Simulation summary

At the HSE06 level, Se replacing Br in Cs<sub>2</sub>MoBr<sub>6</sub> (Fm-3m) (1/24 substitution) shows a density of states within about 0.4 eV of the Fermi level of 0.007 states/eV per atom, a net spin moment of the cell of 7 μB and a largest spin moment on one atom of 1.631 μB. At the HSE06 level, a neutral Zr vacancy (site 3 of 4) in Sr4Zr4O11 (P1) (38-atom cell) shows a theoretical widest gap near the Fermi level of 5.280 eV and a theoretical gap between filled and empty levels of 5.280 eV. According to r²SCAN, a neutral missing Hf atom (6-fold site) in Hf<sub>2</sub>Pd (Fd-3m) (24-atom cell, Pd-rich growth conditions) has a defect formation energy of 2.07 eV. According to r²SCAN0, GeSi5 (C2) has a theoretical widest gap near the Fermi level of 1.873 eV and a theoretical gap between filled and empty levels of 1.873 eV. At the r²SCAN+D3(BJ) level, a nanosheet of At (Cmce) (4 monolayers) shows an electron affinity of 5.01 eV. According to r²SCAN+rVV10, W<sub>2</sub>Re<sub>2</sub>SSe<sub>7</sub> (P1) has a lattice constant a of 3.244 Å, a lattice constant b of 5.721 Å and a lattice constant c of 13.44 Å. At the r²SCAN+rVV10 level, Ga replacing B (3-fold site) in Ti<sub>3</sub>B<sub>4</sub> (C2/m) (1/20 substitution) (remark: doubtful: it includes the strain energy of another functional's geometry) shows a substitution energy of 3.38 eV. At the PET-MAD-S 1.6+D3(BJ) (machine-learned potential) level, Ti replacing Sc (site 3 of 4) in YSc<sub>4</sub>InN<sub>6</sub> (P3m1) (1/12 substitution) shows a substitution energy of 0.56 eV. At the r²SCAN level, CdSbSe<sub>2</sub>I (C2/m) shows a mean electron mass of 0.30 electron masses. At the CHGNet 0.3.0 (machine-learned potential) level, SrCrO4 (Imma) shows an elastic Debye temperature of 219.5 K. At the GGA-PBEsol level, TiAu<sub>2</sub>Al(110) (P4/mmm) (t<sub>film</sub> = 6.5 Å) (remark: doubtful) shows a density of states within about 0.2 eV of the Fermi level of 0.863 states/eV per atom and a spin polarisation near the Fermi level of -7.11 %. According to r²SCAN+SOC, the (11-20) surface of Mg6Pd2Cu (P-3m1) (6.9 Å film) has a density of states within about 0.2 eV of the Fermi level of 0.468 states/eV per atom. At the MACE-MPA-0 (machine-learned potential) level, Hf<sub>4</sub>TaMo<sub>3</sub>Ge<sub>4</sub> (Pm) shows a shear modulus (Hill average) of 91.51 GPa, a Young's modulus (Hill average) of 235.8 GPa, a highest zone-centre vibration of the computed cell of 262.0 cm⁻¹, an energy of mixing from HfMoGe and HfTaGe in the Pnma structure of -3.632 meV/atom, a Poisson's ratio (Hill average) of 0.288 and a longitudinal speed of sound in a polycrystal of 5.114 km/s. At the GGA-PBEsol level, CdHg<sub>4</sub>S<sub>2</sub>Se<sub>3</sub>(100) (I-4m2) (t<sub>film</sub> = 4.3 Å) shows a surface energy of 0.20 J/m². According to BEEF-vdW, Si replacing Bi (next to 3 S and 3 Te) in Bi<sub>3</sub>Sb<sub>3</sub>S<sub>4</sub>Te<sub>5</sub> (P1) (1/6 substitution) (remark: doubtful: it includes the strain energy of another functional's geometry) has a substitution energy of 0.28 eV. According to HISS, CoAl<sub>5</sub>(11-20) (P-3m1) (t<sub>film</sub> = 8.4 Å) (remark: doubtful: it includes the strain energy of another functional's geometry) has a surface energy of 1.21 J/m². According to GGA-PBEsol, the (010) surface of Ni2MoGe3 (Pmc21) (8.8 Å film) has a work function of 4.19 eV. According to HSE06, the (10-10) surface of YPt2Sn (P63/mmc) (7.8 Å film) has a density of states within about 0.2 eV of the Fermi level of 0.548 states/eV per atom. According to HSEsol, the (100) surface of BaMg2AuSi (I4mm) (4.5 Å film) (remark: doubtful: it includes the strain energy of another functional's geometry) has a surface energy of 0.88 J/m². According to MS1, the (110) surface of MoCo2Al (P4/mmm) (7.6 Å film) has a density of states within about 0.2 eV of the Fermi level of 0.849 states/eV per atom. According to HSE06, WRh<sub>2</sub> (I4<sub>1</sub>/amd) has a theoretical band gap of 0.00 eV. At the HSE06 level, Sb substituting for Mg in Mg2TeO5 (C2/c) (1 in 12) shows a lattice constant a of 10.62 Å, a lattice constant b of 5.216 Å, a lattice constant c of 7.215 Å, a mean distance from the doped site to its 6 nearest neighbours of 2.269 Å and a change in volume per atom of 3.736 %. At the r²SCAN level, neutral Pd on the Br site in Rb<sub>2</sub>PdBr<sub>4</sub>Cl<sub>2</sub> (I4/mmm) (36-atom supercell) shows a theoretical widest gap near the Fermi level of 0.288 eV and a theoretical gap between filled and empty levels of 0.000 eV. At the LDA level, a neutral missing Mn atom (site 1 of 2) in ZnMn<sub>2</sub>SnO<sub>6</sub> (R3) (40-atom supercell, referenced to the pure elements) (remark: doubtful: it includes the strain energy of another functional's geometry) shows a defect formation energy of 2.90 eV.